interstitial hydrogen in amorphous indium gallium oxide (In:Ga = 1:5), simulation cell of 180 atoms, sample ID 2 / HSE06 + transition-state theory with r²SCAN prefactors (remark: a learned potential made the glass; the activation energy is too high, to judge by measurements) / common logarithm of the defect's effective diffusion coefficient in cm² s⁻¹, 100 °C, E_F = E_C, trapping at charge -1 included -18.9 / common logarithm of the defect's effective diffusion coefficient in cm² s⁻¹, 200 °C, E_F = E_C, trapping at charge -1 included -15.3 / common logarithm of the defect's effective diffusion coefficient in cm² s⁻¹, 300 °C, E_F = E_C, trapping at charge -1 included -12.9 / common logarithm of the defect's effective diffusion coefficient in cm² s⁻¹, 400 °C, E_F = E_C, trapping at charge -1 included -11.2
interstitial hydrogen in amorphous indium magnesium oxide (In:Mg = 5:1), simulation cell of 145 atoms, sample ID 2 / HSE06 + transition-state theory with r²SCAN prefactors (remark: a learned potential made the glass; the activation energy is too high, to judge by measurements on In-Ga-Zn oxides) / lg(D / cm² s⁻¹) at 100 °C for q = +1 -20.9 / lg(D / cm² s⁻¹) at 200 °C for q = +1 -16.7 / lg(D / cm² s⁻¹) at 300 °C for q = +1 -13.9 / lg(D / cm² s⁻¹) at 400 °C for q = +1 -12.0